DFT results

According to r2SCAN meta-GGA, Li29Mg2O(CN2)15(NH2) (Cm, #8) has a density ρ of 1.55 g/cc, a decomposition energy (negative if stable) of 35 meV per atom and an E_coh of 4.77 eV atom⁻¹. At the r2SCAN+rVV10 level, NaAgPdCl4 (Pcca) shows a density ρ of 3.89 g/cc, a decomposition energy (negative if stable) of 16 meV per atom and an E_coh of 3.09 eV atom⁻¹. At the r2SCAN meta-GGA level, Sc18Al7N12 (P-62m) shows a density ρ of 3.64 g/cc, an E_coh of 5.72 eV atom⁻¹ and a density of states at the Fermi level of 0.283 per eV per atom. According to r2SCAN meta-GGA, OsRh15As8 (P-42m, #111) has a density ρ of 10.48 g/cc, a decomposition energy (negative if stable) of 57 meV per atom, an E_coh of 5.14 eV atom⁻¹ and a density of states at the Fermi level of 0.41 per eV per atom. According to r2SCAN+rVV10, NaYMgGe2Se6 (P312, #149) has a density ρ of 4.27 g/cc, a decomposition energy (negative if stable) of 23 meV per atom and an E_coh of 3.98 eV atom⁻¹. At the BEEF-vdW level, ZrNi4Cd (F-43m, #216) shows a density ρ of 8.70 g/cc, a decomposition energy (negative if stable) of -21 meV per atom and a density of states at the Fermi level of 0.66 per eV per atom. According to r2SCAN meta-GGA, RuRhZn6 (Fm-3m, #225) has a density ρ of 9.25 g/cc, a decomposition energy (negative if stable) of 6 meV per atom, an E_coh of 2.85 eV atom⁻¹ and a density of states at the Fermi level of 0.37 per eV per atom. At the r2SCAN+rVV10 level, Hf6Ge7Se7 (Cmc21) shows a density ρ of 9.39 g/cc, a decomposition energy (negative if stable) of 66 meV per atom, an E_coh of 5.35 eV atom⁻¹ and a density of states at the Fermi level of 0.12 per eV per atom. At the r2SCAN meta-GGA level, Zn2GaPN4 (Pc) shows a density ρ of 5.61 g/cc, a decomposition energy (negative if stable) of -35 meV per atom and an E_coh of 4.15 eV atom⁻¹. At the B3LYP level, BeCd7SnSi7As12P4 (P1) shows a density ρ of 4.60 g/cc and a decomposition energy (negative if stable) of 39 meV per atom. According to r2SCAN meta-GGA, Sr7Ta2O12 (R32, #155) has a density ρ of 5.93 g/cc, a decomposition energy (negative if stable) of 10 meV per atom and an E_coh of 6.17 eV atom⁻¹. At the r2SCAN meta-GGA level, CaRh2P (Cmcm, #63) shows a density ρ of 6.70 g/cc, a decomposition energy (negative if stable) of -29 meV per atom, an E_coh of 5.04 eV atom⁻¹ and a density of states at the Fermi level of 0.40 per eV per atom. According to r2SCAN meta-GGA, Sc13Zr3N16 (I4/mmm, #139) (spin-unpolarized) has a density ρ of 4.89 g/cc, an E_coh of 6.74 eV atom⁻¹ and a density of states at the Fermi level of 0.127 per eV per atom. According to r2SCAN+rVV10, NaCu2Ga3 (P4/nmm, #129) has a density ρ of 5.39 g/cc, a decomposition energy (negative if stable) of 153 meV per atom, an E_coh of 3.10 eV atom⁻¹ and a density of states at the Fermi level of 0.29 per eV per atom. When BN (phase not stated) is measured, the density is 2.25 g/cm³ (300 K) and the cohesive energy is 306.13 kcal/mol (single crystal, 0 K). According to r2SCAN meta-GGA, BN (P-6m2) has a density ρ of 2.21 g/cc, a decomposition energy (negative if stable) of -1220 meV per atom and an E_coh of 6.87 eV atom⁻¹. According to GGA-PBEsol, Cs2CuBi (Cmcm) has a density ρ of 5.54 g/cc and a decomposition energy (negative if stable) of 98 meV per atom. At the r2SCAN meta-GGA level, ScMn2Fe4In2Sn4 (Cmmm, #65) shows a density ρ of 7.89 g/cc, an E_coh of 3.73 eV atom⁻¹ and a density of states at the Fermi level of 0.545 per eV per atom. When IrTe2 (P-3m1) is measured, the density is 10.3 g/cm³ (X-ray density). According to rev-vdW-DF2, 1T-iridium ditelluride has a density ρ of 10.08 g/cc, a decomposition energy (negative if stable) of 25 meV per atom and a density of states at the Fermi level of 0.61 per eV per atom. At the r2SCAN meta-GGA level, bismuth pyrostannate (Cc, #9) shows a density ρ of 8.25 g/cc, a decomposition energy (negative if stable) of -32 meV per atom and an E_coh of 4.42 eV atom⁻¹. According to r2SCAN+rVV10, Mg2N (P63mc, #186) has a density ρ of 2.25 g/cc, a decomposition energy (negative if stable) of 158 meV per atom, an E_coh of 3.45 eV atom⁻¹ and a density of states at the Fermi level of 0.24 per eV per atom. At the r2SCAN+U level, Na2MoO3 (P-1, #2) shows a density ρ of 4.49 g/cc and a decomposition energy (negative if stable) of 3 meV per atom. At the r2SCAN meta-GGA level, Hf5B12 (R-3m) shows a density ρ of 9.67 g/cc, an E_coh of 7.03 eV atom⁻¹ and a density of states at the Fermi level of 0.256 per eV per atom. According to r2SCAN meta-GGA, Nb3Cu2Bi2 (P4/mmm, #123) has a density ρ of 9.24 g/cc, an E_coh of 4.45 eV atom⁻¹ and a density of states at the Fermi level of 0.496 per eV per atom. Measurements on LuF3 (Pnma) find a density of 8.44 g/cm³. According to r2SCAN meta-GGA, β-YF3-type lutetium trifluoride has a density ρ of 8.30 g/cc, a decomposition energy (negative if stable) of -1005 meV per atom and an E_coh of 6.13 eV atom⁻¹. According to r2SCAN meta-GGA, Ti2Al4C5 (R-3m) has a density ρ of 3.64 g/cc, a decomposition energy (negative if stable) of 74 meV per atom, an E_coh of 6.04 eV atom⁻¹ and a density of states at the Fermi level of 0.18 per eV per atom. According to r2SCAN meta-GGA, CsSb4O6I (P6/mmm, #191) has a density ρ of 4.81 g/cc, a decomposition energy (negative if stable) of 21 meV per atom and an E_coh of 3.85 eV atom⁻¹. According to r2SCAN meta-GGA, Ca3SnO3Te (Pmn21, #31) has a density ρ of 4.39 g/cc, a decomposition energy (negative if stable) of 123 meV per atom and an E_coh of 4.90 eV atom⁻¹. According to r2SCAN+rVV10, As2TeS2 (P21/c, #14) has a density ρ of 4.38 g/cc, a decomposition energy (negative if stable) of 9 meV per atom and an E_coh of 3.08 eV atom⁻¹. According to r2SCAN meta-GGA, Ir2AgP2Cl (P4/nmm, #129) has a density ρ of 8.18 g/cc, an E_coh of 4.74 eV atom⁻¹ and a density of states at the Fermi level of 0.29 per eV per atom. Experimentally, InSe (phase not stated) has a density of 5.55 g/cm³. According to r2SCAN+rVV10, indium monoselenide (C2/m, #12) has a density ρ of 5.52 g/cc, a decomposition energy (negative if stable) of 27 meV per atom and an E_coh of 3.30 eV atom⁻¹. According to r2SCAN+rVV10, V2W3O14 (R-3m, #166) has a density ρ of 5.63 g/cc, a decomposition energy (negative if stable) of 110 meV per atom and an E_coh of 6.23 eV atom⁻¹. According to r2SCAN meta-GGA, Ti3GeSiN6 (P21/m, #11) (spin-unpolarized) has a density ρ of 4.78 g/cc, an E_coh of 6.00 eV atom⁻¹ and a density of states at the Fermi level of 0.236 per eV per atom.